DFT results

- LiPaPN (P4/nmm): r2SCAN + SOC valence spin splitting 0.00 meV, valence spin splitting coefficient α 0.00 eV Å, conduction spin splitting 0.00 meV, conduction spin splitting coefficient α 0.00 eV Å
- CaMgPtSn (Cmc2₁, No. 36): DFT (r2SCAN) colour CIELAB (L*) 73, colour CIELAB (a*) 3, colour CIELAB (b*) -1, colour CIELAB (C*) 3
- K3InC12O12F18 (P-3): DFT (r2SCAN) hole mass (in the ab plane) 33 m_e
- LiMnBr₄ (P1̄, No. 2): r2SCAN+U+rVV10 hole mass (at 15° from [11−1]) 1.3 m_e, hole mass (at 12° from [011]) 1.5 m_e, hole mass (at 31° from [1−10]) 4.2 m_e